1. clean (110) surface of tungsten in comparison with amorphous SiO₂ bearing 4.1 OH per square nanometer, initial uptake of dichlorobis(cyclopentadienyl)hafnium after the inhibitor bis(dimethylamino)dimethylsilane (100 Pa; a full layer wherever it stays), precursor supplied at 10 Pa: transition-state theory on optB88-vdW//r2SCAN+rVV10 (no better than guessing on published processes) (remark: r2SCAN+rVV10 missed its lab check on sticking probabilities; first steps on ideal surfaces, not a film's selectivity; one patch of a glass that a learned potential made; the reference surface relaxed to a lower form; the slab has a lower form; this approach missed its lab check on selectivity; uptake on SiO2 may be too high; uptake on W(110) may be too high) log10(R_W(110)/R_SiO₂) for uptake at 150 °C -1.1, log10(R_W(110)/R_SiO₂) for uptake at 250 °C -0.6, log10(R_W(110)/R_SiO₂) for uptake at 350 °C -0.3